According to DFT (PBEsol), Nb2WTiO8 (Cmmm, #65) has a lowest ω_opt(Γ) (< 0 if imaginary) of 100.2 cm⁻¹.
At the hybrid DFT (HSE06) level, the (100) surface of LiInS2 (Pna2_1, #33) (3.4 Å film) shows a calculated direct gap Eg,dir of 3.527 eV. Experimentally, bulk LiInS2 (orthorhombic, Pna21) has a band gap of 3.57 eV (direct).
At the DFT (r2SCAN) level, the (110) surface of NaTl2AlF6 (Fm-3m, #225) (11.7 Å film) shows a specific surface energy of 0.39 J/m2.
At the DFT (PBEsol) level, a neutral As vacancy defect (Vac_As) in Rb2GeAs2 (Ibam, #72) (30-atom cell, from the pure elements) shows an energy of formation of 1.46 eV.